{"compound": "AlZn2NSe2", "space_group": "Cmc2_1, no. 36", "method": "PBEsol+D3(BJ)", "calculated smallest direct gap [eV]": 1.864}
{"compound": "InK4BrCl4", "space_group": "Cm, no. 8", "system": "+2.4% (001) biaxial strain, out-of-plane dimension fixed", "method": "HSE", "calculated smallest direct gap [eV]": 4.140}